## the reaction Si2* → 2 Si* on Si-terminated IrSi(011) (axes b < a < c)
harmonic transition-state theory on r²SCAN+rVV10//rev-vdW-DF2 results
remark: the same calculation in rev-vdW-DF2 missed its lab check on barriers
log10 of the forward rate coefficient in s⁻¹ at 200 °C: 10.0
log10 of the forward rate coefficient in s⁻¹ at 300 °C: 10.5
log10 of the forward rate coefficient in s⁻¹ at 400 °C: 10.8
log10(k_rev/s⁻¹) at 300 °C, per site at unit coverages: 8.3